First-principles data

Q: What does PBEsol+DMFT give for rhombohedral VSn2S3Se3 (R3, rhombohedral) (-1.2% biaxial strain in the (0001) plane)?
A: The maximum dynamically screened moment of a d shell in the paramagnetic state is 0.423 μB, the largest instantaneous d-shell magnetic moment is 1.835 μB and the quasiparticle mass renormalization is 1.295.

Q: What does r2SCAN-L give for monoclinic La6N4SeS (C2/m, monoclinic) (remark: doubtful: it includes the strain energy of another functional's geometry)?
A: The formation energy is -1.79 eV/atom.

Q: What does r2SCAN+SOC give for HfSiC2 (Pmn21) (remark: doubtful: it includes the strain energy of another functional's geometry)?
A: The formation energy is -0.32 eV/atom.

Q: What does r2SCAN give for cubic cobalt silicide Co3Si (Pm-3m, cubic) (+0.75% biaxial strain in the (111) plane)?
A: The lowest zone-centre optic mode frequency (negative when imaginary) is 190.1 cm^-1.

Task: estimate the r2SCAN+SOC result for Ti4GaC2Se (P-6m2).
Answer: D(E) averaged from about 0.2 eV below to about 0.2 eV above EF 0.260 states/eV per atom

In the lab, unstrained CaS (Fm-3m) shows a smallest direct gap of 5.3 eV.
Q: What does HSE06 give for hexagonal calcium sulfide CaS (P6_3/mmc, hexagonal) (+0.5% uniaxial strain along [11-20])?
A: The computed direct gap Eg,dir is 3.947 eV.

Task: estimate the LAK result for cubic LiZrPtGa intermetallic (F-43m, cubic) (+3% biaxial strain in the (001) plane).
Answer: strain-induced change in total energy 16.29 meV per atom and mean in-plane normal stress in the tension-positive convention 5.037 GPa

Q: What does B1WC give for triclinic RbScZnBr3Cl3 (P1, triclinic)?
A: The computed band gap is 4.39 eV.

Task: estimate the HSE06 result for trigonal indium gallium nitride In2GaN3 (P-3m1, trigonal) (at 10 GPa).
Answer: computed band gap 1.91 eV

Task: estimate the PET-OMat-S (machine-learned potential) result for trigonal GaAlNP (P3m1, trigonal).
Answer: VRH shear modulus G 52.03 GPa, VRH-averaged elastic modulus E 132.7 GPa, elastic stiffness constant C11 163.2 GPa, elastic stiffness constant C12 54.46 GPa, elastic stiffness constant C13 56.04 GPa and elastic stiffness constant C33 238.7 GPa

Q: What does PET-OMat-S+D3(BJ) (machine-learned potential) give for L-Mg2NF (at 5 GPa)?
A: The mean phonon thermal conductivity κph at a temperature of 300 K is 13.43 W m⁻¹ K⁻¹, the lattice thermal conductivity perpendicular to the c axis at room temperature is 15.48 W m⁻¹ K⁻¹, the lattice thermal conductivity parallel to c (300 K) is 9.319 W m⁻¹ K⁻¹ and the mean κ_lat of the monoisotopic crystal at room temperature is 13.71 W m⁻¹ K⁻¹.

Task: estimate the PBE0 result for monoclinic gallium bismuth sulfide GaBiS3 (P2_1/m, monoclinic).
Answer: computed band gap 2.47 eV

Q: What does MACE-MPA-0 (machine-learned potential) give for monoclinic MgAgInAl intermetallic (Cm, monoclinic)?
A: The formation energy is -0.03 eV/atom.

Task: estimate the PBEsol result for triclinic CaB2ZrS3O3 (P1, triclinic).
Answer: harmonic average of the effective mass of holes over crystal directions 1.125 m_0, VRH shear modulus G 35.77 GPa, VRH-averaged elastic modulus E 91.74 GPa, νH 0.282 and polycrystalline longitudinal elastic wave velocity vl 5.973 km s⁻¹

Task: estimate the r2SCAN result for ZnAlBS4 (I-4).
Answer: computed direct gap Eg,dir 3.525 eV

Task: estimate the HISS result for rhombohedral strontium tantalum vanadium oxide Sr3TaVO8 (R3m, rhombohedral) (on the lattice of Sr3VAsO8).
Answer: computed band gap 6.40 eV

Q: What does PBEsol give for Cr2GaB (P63/mmc)?
A: The volume is 11.1 A^3/atom.

Q: What does PBEsol give for cubic Cs2RbPF6 (Fm-3m, cubic)?
A: The harmonic average of the effective mass of holes over crystal directions is 1.593 m_0, the VRH shear modulus G is 11.77 GPa, the VRH-averaged elastic modulus E is 31.68 GPa, the elastic stiffness constant C11 is 65.81 GPa and the elastic stiffness constant C12 is 18.52 GPa.

Q: What does PBEsol give for orthorhombic Sc2Mn2CoNi3 intermetallic (Fmmm, orthorhombic) (remark: doubtful: it relaxed to a cell whose proportions differ from the given one's by over 8%)?
A: The K0 is 144 GPa.

Task: estimate the r2SCAN result for tetragonal Sc6Co4NiPd intermetallic (I4/mmm, tetragonal).
Answer: theoretical density 5.809 g/cm3, mean nearest-neighbour (NN) spacing 2.722 Å, cell parameter a 4.492 Å, unit cell dimension c 19.00 Å, average nearest-neighbor distance around Pd (CN = 14) 2.954 Å and average nearest-neighbor distance around Ni (CN = 14) 2.952 Å

Task: estimate the evGW0@PBEsol result for rhombohedral CdGaAsS (R3m, rhombohedral) (-1% biaxial strain in the (0001) plane).
Answer: computed direct gap Eg,dir 1.440 eV

Task: estimate the BEEF-vdW result for rhombohedral MgSnAsSb (R3m, rhombohedral).
Answer: formation energy -0.24 eV/atom

Task: estimate the r2SCAN result for tetragonal lithium silver indium sulfide LiAgIn2S4 (I-4, tetragonal).
Answer: lowest zone-centre optic mode frequency (negative when imaginary) 52.21 cm^-1

Q: What does HSE06 give for hexagonal BaAuSn intermetallic (P6_3/mmc, hexagonal) (+0.75% biaxial strain in the (11-20) plane)?
A: The D(E) averaged from about 0.2 eV below to about 0.2 eV above EF is 0.808 states/eV per atom, the strain-induced change in total energy is 0.394 meV per atom and the mean in-plane normal stress in the tension-positive convention is 0.295 GPa.

Task: estimate the r2SCAN result for rhombohedral CoNi2Cu intermetallic (R-3m, rhombohedral) (remark: without LO-TO splitting).
Answer: highest-frequency Γ mode without LO–TO splitting 293 cm^-1

Task: estimate the PBEsol result for orthorhombic Mo2AlRh intermetallic (Pmm2, orthorhombic).
Answer: theoretical density 9.149 g/cm3, mean nearest-neighbour (NN) spacing 2.601 Å, cell parameter a 2.730 Å, lattice constant b 4.407 Å, unit cell dimension c 4.854 Å and average distance from the Al site to its 12 nearest neighbors 2.742 Å

Task: estimate the HSE06 result for In3AlPAs3 (R3m).
Answer: computed direct gap Eg,dir 1.050 eV

Task: estimate the r2SCAN result for tetragonal magnesium gold oxide MgAu2O4 (I4_1/a, tetragonal).
Answer: formation energy -0.97 eV/atom

Q: What does r2SCAN give for tetragonal silver tin antimonide Ag5SnSb (P4/mmm, tetragonal)?
A: The D(E) averaged from about 0.2 eV below to about 0.2 eV above EF is 0.285 states/eV per atom.

Q: What does PET-OMAD-S (machine-learned potential) give for orthorhombic In3GaAs2Sb2 (Pmm2, orthorhombic)?
A: The Debye temperature derived from elastic moduli is 215.2 K.

Q: What does GW (G₀W₀@r2SCAN) give for K6Au4BrCl (I4/mmm)?
A: The computed band gap is 1.39 eV.

Task: estimate the EAM (force field) result for CoNiAgAl (Pmm2) (remark: without LO-TO splitting).
Answer: highest-frequency Γ mode without LO–TO splitting 317 cm^-1